Calculated properties

an intermediate of the gas-phase ligand exchange Mo(CH2CHCH2)4 + BH3 → MoH(CH2CHCH2)3 + BH2CH2CHCH2, singlet, with both the old and the new bonds by ωB97X-D3(BJ) => separation of the boron and carbon atoms between which the reaction forms a bond 1.63 Å, Mayer bond index of the B-C bond that the reaction creates 0.97